[DFT (PBEsol)] wurtzite ZnS (space group P63mc), started as wurtzite: total energy with respect to the P63mc structure (form 1) = 1.98 meV atom⁻¹